DFT results

| Formula | Space group | System | Functional | Remark | Result | measured |
|---|---|---|---|---|---|---|
| monoclinic HfO2 | #14 | substitutional nitrogen on the oxygen site complexed with substitutional silicon on the hafnium site (N_O–Si_Hf) | HSE06 | some electrons of N_O–Si_Hf(-2) may be the host's own | binding energy (positive if they attract) (N_O(-1) + Si_Hf(-1) → N_O–Si_Hf(-2)) -0.22 eV | - |
| Ti2RhIrAs2 | #6 | hydrogen interstitial defect (H_i) | r²SCAN with HSE06 band edges | - | transition level above valence band (+1/-1) 1.08 eV; transition level below conduction band (+1/-1) 0.65 eV | - |
| WMo(111) surface | #227 | top layer Mo, then W | r²SCAN | - | tensile surface stress averaged over directions 1.8 N/m | - |
| α-PbO | - | - | r²SCAN+rVV10 | - | energy of formation -1.27 eV/atom | formation enthalpy = -217.3 kJ/mol (litharge, 298 K) |
| Sr2CrN3 | #2 | substitutional silicon on the nitrogen site (Si_N), 2i site at (0.31, 0.92, 0.49) | r²SCAN with HSE06 band edges | - | transition level above valence band (+1/0) 0.58 eV; transition level below conduction band (+1/0) 1.37 eV; transition level above valence band (0/-1) 1.23 eV; transition level below conduction band (0/-1) 0.73 eV | - |
| NaLi2CuBr4 | #121 | substitutional magnesium on the lithium site (Mg_Li) | HSE06 | further charges may be stable | transition level above valence band (+1/-1) 3.25 eV; transition level below conduction band (+1/-1) 0.78 eV | - |
| CaLaTi2O6(100) surface | #31 | top layer CaLaO2, then 2 O and, on the other side, top layer 2 O, then 2 Ti | r²SCAN | - | mean surface energy 1.38 J/m²; mean tensile surface stress averaged over directions 1.2 N/m | - |
| marcasite-type RuSb2 | #58 | substitutional germanium on the antimony site (Ge_Sb) | r²SCAN with HSE06 band edges | further charges may be stable | transition level above valence band (+1/-1) 0.16 eV; transition level below conduction band (+1/-1) 0.33 eV | - |
| La3BeAlS7 | #173 | substitutional zirconium on the lanthanum site (Zr_La) | r²SCAN with HSE06 band edges | - | emission width at 300 K (hole capture at charge 0) 0.37 eV | - |
| ScxY1−xGe (x = 0.233) | #63 | disordered solid solution | r²SCAN | - | mixing energy 17.3 meV/atom; interaction parameter 0.194 eV per shared site; density 5.73 g/cm³; volume above Vegard's law 0.4 % | - |
| low-temperature 4H-SrMnO3(010) surface | - | top layer half a plane of Sr2O2, then 2 O, from the bulk band edges | HSE06 | - | electron affinity 2.14 eV | - |
| cubic Ti3Sb | - | W in dilute solid solution | r²SCAN | it replaces Sb | heat of solution at saturation -0.03 eV; change of volume -5.2 Å³ per solute atom | - |